Computed values

WC run on HfSnSiGeO8 (space group Imm2) (remark: doubtful: it includes the strain energy of another functional's geometry) finished: formation energy = -2.31 eV atom⁻¹
PBE+D3(BJ) run on CuAu-I-type GaAs0.5Sb0.5, ε = +4.5% along [001], all other strain components zero finished: calculated VBM–CBM gap = 0.00 eV; vs experiment: unstrained GaAs0.5Sb0.5 (alloy, F-43m): band gap = 0.81 eV